- TiV2MoO10 (P4/n): r2SCAN+rVV10 density 3.88 g/cm³, energy above competing phases 40 meV/atom, cohesive energy 6.06 eV/atom
- Ti2RuSn (F-43m): DFT-r2SCAN density 7.96 g/cm³, energy above competing phases 148 meV/atom, cohesive energy 5.19 eV/atom, states at Fermi level 0.48 per eV per atom